Calculated properties

| Compound | Space group | Method | Momentum relaxation time of holes [fs] | Hole mobility along c, where the crystal is tetragonal, trigonal or hexagonal [cm²/(V s)] | Hole mobility from full matrix elements, along the best axis [cm²/(V s)] | Size of the Seebeck coefficient with 10¹⁸ holes per cm³, by that model [μV/K] | Holes' density-of-states mass on HSE06's bands [mₑ] | Electron mobility in the basal plane, where the crystal is tetragonal, trigonal or hexagonal [cm²/(V s)] |
|---|---|---|---|---|---|---|---|---|
| tetragonal AgAl3As2Se2 | P-4m2, No. 115 | PBEsol, with HSE06's band energies | 34 | 50 | 63 | 460 | 0.84 | 940 |
| tetragonal Rb2BaBr4 | I-42d, No. 122 | PBEsol, with HSE06's band energies | 1 | 1 | 1 | 640 | 4.10 | 36 |